We ran HSE12s on the RbLiPdF₆(112̄0) surface in No. 149 (film 7.9 angstroms in thickness) and found that its E_vac − E_CBM is 7.4 eV.
We ran optB88-vdW on a sheet of NaTaOCl4 in C2/m (2 layers) (remark: doubtful: the cells may differ in a second way, such as a distortion that only some of them made, so their differences needn't come from the stated change) and found that its valence band maximum below the vacuum level is 7.9 eV.
We ran DFT-PBEsol on a Ni-on-Pt substitution (Ni_{Pt}) in L12-ordered CoPt₃ (substitution level 1/24) and found that its near-Fermi-level density of states (DOS, window half-width ≈ 0.4 eV) is 1.320 states/eV per atom, its spin polarisation in the vicinity of the Fermi level is -45.25 % and its largest local magnetic moment (spin contribution) is 1.910 Bohr magnetons.
When the Mg₃PdIn(001) surface in No. 12 (film 8.7 angstroms in thickness) is calculated with DFT-r2SCAN, the mean NN distance is 2.717 Å, the slab thickness between the outermost nuclei is 6.832 Å and the shortest interatomic distance is 2.663 Å.